| Crystal | Space group | System | Theory | Remark | Result |
|---|---|---|---|---|---|
| GaN in the NaCl (B1) structure containing 8.33% gadolinium on the metal sites | - | cell and ions relaxed to zero stress, single Ga₄₄Gd₄N₄₈ SQS cell | r2SCAN+rVV10 | - | effective coordination of Ga atoms 5.7; average first-shell bond length of Ga 2.113 Å; effective coordination of Gd atoms 5.9; average first-shell bond length of Gd 2.328 Å; effective coordination of N atoms 5.6; average first-shell bond length of N 2.124 Å |
| gaseous RuI(CO) | - | name: carbonyliodoruthenium | PBE0-D3(BJ)//ωB97X-D3(BJ) | not checked against measurements; a ground state's spin is unsure | IP_vert 8.49 eV; adiabatic ionization energy 8.10 eV; adiabatic electron affinity 2.60 eV |
| ZrO₂:Ba (Pca2₁, 3.12% cation-site substitution, 1.56% of O sites vacant for charge balance) | - | (001) film, ε_xx = ε_yy = -1%, single SQS cell (Zr₃₁BaO₆₃) | HSE06 on r2SCAN+rVV10 geometries | not checked against measurements | calculated band gap (counting any defect levels) 5.34 eV |
| CH on S's site in free-standing monolayer 1T-SnS2 | - | - | r2SCAN+rVV10+SOC | one charge is never the lowest in HSE06 (negative U); such values missed their lab check | donor level (+1/0) above E_v 0.80 eV; donor level (+1/0) below E_c 1.15 eV; defect level ε(+1/0) with respect to the vacuum level -6.31 eV; acceptor level (0/−1) above E_v 0.76 eV; acceptor level (0/−1) below E_c 1.20 eV; defect level ε(0/-1) with respect to the vacuum level -6.35 eV |
| w-AlN:In with In at 25% of cation sites | - | stress-free, single Al₃₆In₁₂N₄₈ special quasirandom structure, collective polarization reversal through the hexagonal-BN-like intermediate | LDA | not checked against measurements | transition-state energy for polarization switching, relative to the initial polar state 306.1 meV per formula unit; ΔE(reversed − initial), same dopant site occupancy 1.1 meV per formula unit; P_s along c (ΔP/2) 129.6 μC/cm2 |
| a-SiO₂ with 4.1 surface OH sites per nm² | - | band of the C-H stretch of CH bonded to two C and Hf (5 modes per cell) at the reacting site after the step O-H* + O-Hf(C5H5)(NMe2)2* → (O)2Hf(C5H5)(NMe2)* + HNMe2 (earlier: HfCp(NMe2)3 binds at O-H and loses NMe2 as HNMe2), cell area 1.5 nm² | PBEsol | such values missed their lab check in r2SCAN+rVV10; one small patch, and a learned potential made the glass; the product may have lower forms | intensity-weighted band centre (harmonic) 3140 1/cm |
| 4H-silicon carbide | P6₃mc | Ni on the Si site, 4H polytype, charge 0, spin 1, on the hexagonal site of Si, about Cs symmetry, nucleus: Ni with 4 C at 1.95 to 1.97 Å, part of the defect and with the most spin | r2SCAN on HSE06 geometries | not checked against measurements | ⁶¹Ni quadrupole coupling constant 33.0 MHz |
| bare W(110) slab | - | (tert-butylimido)tris(dimethylamido)tantalum adsorbed on a full inhibitor layer of aniline (bound by aniline → C6H6N* + ½ H2; 2.0 per nm²), 1.48 nm² supercell, gas pressure 10 Pa | transition-state theory on optB88-vdW//r2SCAN+rVV10 | not checked against measurements; with estimated vibrations | log10 θ_eq of the intact molecule at 250 °C, neglecting reactions -4.7 |
| amorphous 5:1:3 indium-gallium-zinc oxide | - | In atom (neighbours O at 2.16, 2.18, 2.22, 2.23, 2.46 and 2.53 Å; H at 1.78 Å; nearest metal Zn at 2.97 Å; 1.78 Å from the defect) at interstitial H (charge -1; as H on metal; nearest metals In at 1.8 Å, In at 2.1 Å, Zn at 2.3 Å, In at 3.2 Å and In at 3.3 Å) | r²SCAN | such values missed their lab check, which had only other elements; a learned potential made the glass; usually not the lowest form at this charge; includes a lasting rearrangement of the glass | ¹¹⁵In nuclear quadrupole coupling constant (C_Q) -267 MHz; EFG asymmetry parameter η 0.83 |
| *RuF₅ → *RuF₄ + *F over Ru(0001) | - | - | rev-vdW-DF2 | this method puts whole depositions too far uphill | ΔE of reaction with adsorbates at infinite separation -0.36 eV |
| CH₃CH* + O* → CH₂CH* + OH* on Ir(211) | - | - | harmonic transition-state theory on r2SCAN+rVV10//rev-vdW-DF2 | the same calculation in rev-vdW-DF2 missed its lab check on barriers | log10 k_fwd (s⁻¹ per site, unit coverages) at 200 °C -4.3; log10 k_fwd (s⁻¹ per site, unit coverages) at 300 °C -1.4; log10 k_fwd (s⁻¹ per site, unit coverages) at 400 °C 0.7; lg(k_rev/s⁻¹) at 300 °C, site-normalised, unit coverages -4.2 |
| Si(CH₃)(OC(CF₃)(CHC(CF₃)(O)))(ads) on Cu(111) | - | - | rev-vdW-DF2 | this method missed its lab check | formation energy w.r.t. CH₄(g), SiH₄(g), H₂O(g), HF(g) and H₂(g) 8.87 eV |
| bare (111) face of Pt | - | one impact of a neutral 14.3 eV Xe atom, projectile launched 45° from the normal, aimed to miss one top-layer platinum atom by 1.71 Å and another by 0.47 Å, 0 K substrate, depths taken from the highest host atom, negative above it | r2SCAN molecular dynamics | one trajectory, not a mean | distance between the projectile and the closest atom at time 90.2 fs 2.16 Å; distance between the projectile and the closest atom at time 108.3 fs 2.14 Å; distance between the projectile and the closest atom at time 116.3 fs 2.10 Å; distance between the projectile and the closest atom at time 129.1 fs 2.29 Å; distance between the projectile and the closest atom at time 168.3 fs 3.42 Å; distance between the projectile and the closest atom at time 206.7 fs 4.13 Å |
| TaSi2 | P6222 | slip by [0001] on (01-10), between atomic planes 0.66 Å apart | RPBE on r2SCAN geometries | not checked against measurements | unstable stacking-fault energy, relaxed only along the normal 2802 mJ/m² |
| the aqueous equilibrium [TiF(OH)(H2O)4]²⁺ ⇌ [TiOF(H2O)4]⁺ + H⁺ | - | - | PBE0-D3(BJ)/SMD//B3LYP-D4 with 12 explicit outer waters | the same calculation in ωB97M-V/SMD missed its lab check; the method's mean absolute error on like measurements is 2.2 log units; a structure keeps a stray imaginary mode | acidity constant pK_a at 25 °C 0.0 |
| polar orthorhombic (Pca21) Hf0.5Zr0.5O2 with Sc on 6.25% of the cation sites and compensating vacancies on 1.56% of the O sites | - | (111) film at -2% biaxial strain, one quasi-random Hf15Zr15Sc2O63 cell, single domain, axis 1 the long one and 3 along the polarization as counted from fluorite | PBEsol | not checked against measurements | second-order elastic constant C44 82 GPa; second-order elastic constant C55 88 GPa; second-order elastic constant C66 123 GPa |
| GeCl(OH)₂⁻ formation through loss of neutral OH in DEA to gaseous GeCl(OH)₃ | - | - | CCSD(T)//ωB97X-D3(BJ) | not checked against measurements | thermodynamic energy threshold E_thr at 0 K 1.39 eV |
| tetragonal (P42/nmc) Hf0.5Zr0.5O2 with In on 18.8% of the cation sites and compensating vacancies on 4.69% of the O sites | - | stress-free, one quasi-random Hf13Zr13In6O61 cell | r2SCAN+rVV10 | the tetragonal cell is distorted, and is tetragonal only on average; nearer to cubic than to tetragonal | average transverse effective charge Z*_T of In 3.57 e; average transverse effective charge Z*_T of Hf 5.20 e; average transverse effective charge Z*_T of Zr 5.31 e; average transverse effective charge Z*_T of O -2.59 e |
| a-Ta₂O₅ slab with 4.7 surface OH per nm² | - | tricarbonyl(trimethylenemethane)ruthenium adsorbed on a full inhibitor layer of acetic acid (bound by AcOH + OH* → C2H3O2* + H2O; 3.9 per nm²), less one molecule per cell,, 1.27 nm² supercell | r2SCAN+rVV10 | one patch of a glass that a learned potential made; the slab has a lower form | closest approach of the molecule's O to any surface H atom 2.24 Å; height of the precursor's Ru relative to the undisturbed layer's topmost non-H atom -1.4 Å; net Bader charge of the adsorbed molecule 0.01 e |
| indium gallium zinc oxide (ZnInGaO₄) | R3m | Mg on the In site, ordered host, 1×10²⁰ defects per cm³ in charge state -1, excluding free-carrier scattering | PBEsol (partly with r2SCAN force constants) + T-matrix and Boltzmann transport | the same calculation in r2SCAN missed its lab check on dopants that give free carriers; the real, disordered material conducts heat much less well | average phonon-defect scattering rate at 0.5 THz due to the mass difference only 0.010 ns⁻¹; average phonon-defect scattering rate at 1 THz due to the mass difference only 0.15 ns⁻¹; average phonon-defect scattering rate at 1.5 THz due to the mass difference only 0.76 ns⁻¹; average phonon-defect scattering rate at 2 THz due to the mass difference only 1.5 ns⁻¹; average phonon-defect scattering rate at 3 THz due to the mass difference only 11 ns⁻¹; average phonon-defect scattering rate at 4 THz due to the mass difference only 26 ns⁻¹ |
| monoclinic (P21/c) Hf0.5Zr0.5O2 with Ga on 18.8% of the cation sites and compensating vacancies on 4.69% of the O sites | - | stress-free, one quasi-random Hf13Zr13Ga6O61 cell | HSE06 on r2SCAN+rVV10 geometries | not checked against measurements | offset of the highest occupied level from that of the polar Pca2_1 phase, aligned at the anions 0.03 eV; conduction band edge relative to that of the polar Pca21 phase, with levels aligned at the anions 0.04 eV |
| dissociation of adsorbed MoCl₅ into adsorbed MoCl₄ and Cl on H-precovered Mo(110) (10.7 H atoms per nm²) | - | surface cell area 1.12 nm² | optB88-vdW//rev-vdW-DF2 | the same calculation in rev-vdW-DF2 missed its lab check on clean surfaces' barriers; the saddle has no imaginary mode on a rigid slab; the layer rearranges into a higher form than its reference, and a lower one may exist | transition-state energy relative to the gas-phase reactant -4.62 eV |
| α-AlF3(01-12) at its sixfold site | - | ligand transfer F* + BCl3 → Cl* + BFCl2, which hands Cl to a top Al atom (originally bonded to 6 F; already with 2 Cl in place of as many F), 1.92 nm² cell | r2SCAN+rVV10 | not checked against measurements; a state may be metastable | overall reaction energy for the lowest-energy surface structure found, separated reactants to separated products 0.73 eV |
| LaF₃(0001) surface | - | top La atom (originally bonded to 9 F) carrying 3 acac (the surface has 3 F fewer), 1.33 nm² surface cell | r2SCAN+rVV10 | a state may be metastable | net Bader charge on the La atom 2.40 e; combined Bader charge of the ligands -2.22 e; La atom outward displacement 0.18 Å; length of the shortest bond between La and a surface atom 2.44 Å; number of remaining La–surface bonds 7 |
| monoclinic HfO2 | P21/c | C on O's site next to a vacancy of O, charge +1, spin 1/2, on the O site with 4 Hf at a mean 2.20 Å and the O site with 3 Hf at a mean 2.08 Å, about C1 symmetry, nucleus: O with 3 Hf at 2.01 to 2.17 Å, 3.03 Å from the atom with the most spin | PBEsol on HSE06 geometries | this charge is never the stable one | isotropic ¹⁷O hyperfine constant A_iso -3.27 MHz; anisotropic ¹⁷O hyperfine coupling constant b (A∥ = a + 2b) -4.41 MHz; ¹⁷O NQCC 0.64 MHz; spin-up minus spin-down electron count in the atom's Voronoi cell 0.027 electrons |
| titanium disilicide (TiSi₂) | Fddd | Au on the Ti site, chemical potentials bounded by the elemental phases or spontaneous vacancy formation, competing compounds not considered | RPBE on r2SCAN geometries | not checked against measurements | E_sol(Au), Ti-rich, μ_Au = E_bulk(Au) 2.94 eV; E_sol(Au), Si-rich, μ_Au = E_bulk(Au) 1.39 eV |
| silicon nitride wet-etch step in which water, aided by H₃PO₄, cleaves the Si–N bond of Si(OH)₂-NH in the ring cluster model Si(OH)₂NH(SiH₂NH)₃ in aqueous solution | - | 3 additional explicit H₂O, etchant at 1 mol L⁻¹, associative reaction path | ωB97M-V/SMD//B3LYP-D4 | this method missed its lab check | electronic energy ΔE of the prereaction complex referenced to the free reactants -48.4 kJ mol⁻¹; electronic energy of TS1 (Si–O bond formation) relative to the isolated reactants -31.3 kJ mol⁻¹; electronic energy of intermediate 1 (adduct) referenced to the infinitely separated reactants -46.1 kJ mol⁻¹; ΔE_elec of the H-transfer transition state TS2 vs. separated reactants -19.4 kJ mol⁻¹; electronic energy of the second reaction intermediate (adduct) measured from the reactants at infinite separation -48.7 kJ mol⁻¹; relative electronic energy of TS3 (Si-N scission, separated reactants set to zero) -36.6 kJ mol⁻¹ |
| gas-phase reaction Al(CH3O)Cl2 → AlHCl2 + HCHO | - | - | ωB97M-V//PBE0-D3(BJ) | this method missed its lab check on main-group barriers; the saddle lies below the separated products | enthalpy barrier at 298 K for one step 180.5 kJ mol⁻¹ |
| carbon (C) | Fd3̄m | Ge at a substitutional site | HSE06 | - | nearest-neighbour Ge–C distance, charge state 0 1.76 Å; germanium displacement from the lattice site in the 0 charge state 0.00 Å |
| clean Si(001)-2×1, strained by −3.0% in its plane | - | reaction Si2H6(g) → SiH3* + SiH3* (dissociative adsorption; the two halves go to facing atoms of two dimer rows) at whichever two nearby dimer atoms give the lowest path (bare Si and bare Si), 2.22 nm² cell | r2SCAN+rVV10 | a state with two lone dangling bonds may have a lower, spin-polarized form | zero-point correction to ΔE_rxn, from the separated reactants to the product 0.06 eV |
| loss of one O atom from adsorbed MoOCl to the surface, forming MoCl* and O*, on Si-terminated MoSi₂(112) in the tetragonal phase | - | - | rev-vdW-DF2 | - | transition-state Mo–O bond length for the bond being broken 2.26 Å; magnitude of the TS imaginary frequency with the slab atoms held fixed 103 1/cm; Bader charge on the adsorbate in the transition state (net) -1.22 e; ZPE correction to E_a,fwd -0.03 eV |
| LiLaSn₂ | Cmcm | r2SCAN-optimized geometry with lattice parameters c < a < b | r2SCAN+SOC + Boltzmann transport with a constant mean free path | the same calculation in r2SCAN missed its lab check; so anisotropic that a polycrystal's value can lie far from the mean | apparent carrier conc. n_Hall at 295 K (from magnitude of avg. R_H) 0.380 ×10²² cm⁻³; Hall mobility at 295 K normalized to a 1 nm mean free path 4.96 cm²/(V s) |